Computed values

formula; space group; system; functional; remark; result
ZnBa2O3; C2/c, No. 15; Y incorporated on the Ba sublattice (site 1 of 2), 1-in-8 replacement; DD-r2SCANH; doubtful; "net spin moment of the cell 0.500 μB; largest spin moment on one atom 0.096 μB"
monoclinic Cu2SiS3; -; Cr incorporated on the Cu sublattice (site 1 of 2), Cr doping level: 25%; PBEsol+SOC; -; "net spin moment of the cell 5 μB; largest spin moment on one atom 3.889 μB; largest orbital moment on one atom, in size 0.011 μB"
Na2SiTeO6; R3, No. 146; Cl incorporated on the O sublattice (4-fold site), 1-in-24 replacement; MVS; -; "net spin moment of the cell 1.004 μB; largest spin moment on one atom 0.264 μB"
wolframite-type TaScO4; P2/c, No. 13; Hf incorporated on the Ta sublattice, 1-in-4 replacement; MS1; -; "net spin moment of the cell 0.999 μB; largest spin moment on one atom 0.187 μB"
rhombohedral perovskite CoLaO3; -; neutral missing O atom, 40-atom host supercell; r2SCAN+rVV10; -; "net spin moment of the cell 14 μB; largest spin moment on one atom 2.138 μB"
Fe2Co3Ge; P-3m1; neutral Co-on-Fe antisite, 36-atom cell; DFT-r2SCAN; -; "net spin moment of the cell 62.98 μB; largest spin moment on one atom 3.129 μB"
InFrO2; I-42d, No. 122; neutral missing In atom, 32-atom host supercell; DFT-r2SCAN; -; "net spin moment of the cell 3 μB; largest spin moment on one atom 0.660 μB"
KCrC4H4O10; C2/m, No. 12; neutral missing O atom (site 3 of 3), 40-atom host supercell; DFT (LDA); -; "net spin moment of the cell 6 μB; largest spin moment on one atom 3.024 μB"